Compound, Space group, Theory, Fermi-level density of states [per eV per atom]
Sc3Ni2RuGa3, "P-62m, no. 189", DFT-r2SCAN, 0.58
Pd3Cu7, "C2/m, no. 12", DFT-r2SCAN, 0.30